Ti₃Mn₅Al (C2/m); r2SCAN meta-GGA; shear modulus of elasticity 85 GPa; Young's modulus E 177 GPa
Sc₅Co₈Sn₃ (Pm3̄m); r2SCAN meta-GGA; shear modulus of elasticity 80 GPa; Young's modulus E 195 GPa
KMn₄As₃ (P4/mmm); r2SCAN meta-GGA; shear modulus of elasticity 19 GPa; Young's modulus E 49 GPa
SrFe₅OsO₁₁ (P3̄m1); r2SCAN+U; shear modulus of elasticity 69 GPa; Young's modulus E 182 GPa
Ca2In2O5 (Pnma); r2SCAN meta-GGA; shear modulus of elasticity 46 GPa; Young's modulus E 122 GPa
CsBa₃PbBi (Pmc2₁); r2SCAN+rVV10; shear modulus of elasticity 9 GPa; Young's modulus E 22 GPa
V4Pd5Cu (P4/m); DFT (PBEsol); shear modulus of elasticity 94 GPa; Young's modulus E 246 GPa
Mg₂Co (Fm3̄m); r2SCAN meta-GGA; shear modulus of elasticity 11 GPa; Young's modulus E 31 GPa
FeGa4 (I-43d); r2SCAN meta-GGA; shear modulus of elasticity 39 GPa; Young's modulus E 100 GPa
BiCd₂Mn₂InTe₄ (Imm2); r2SCAN+rVV10; shear modulus of elasticity 13 GPa; Young's modulus E 36 GPa
Sb2Po2S (R-3m); r2SCAN+D4; shear modulus of elasticity 18 GPa; Young's modulus E 45 GPa
AlSi₃C₃N (P3m1); r2SCAN meta-GGA; shear modulus of elasticity 178 GPa; Young's modulus E 421 GPa
alpha-BeSO₄; r2SCAN meta-GGA; shear modulus of elasticity 37 GPa; Young's modulus E 83 GPa
YCoSi₂ (Immm); r2SCAN meta-GGA; shear modulus of elasticity 78 GPa; Young's modulus E 195 GPa
NaFeSe₂ (R3); r2SCAN+rVV10; shear modulus of elasticity 9 GPa; Young's modulus E 23 GPa
Mg₈GeSi₃O₁₆ (Pm); r2SCAN meta-GGA; shear modulus of elasticity 81 GPa; Young's modulus E 201 GPa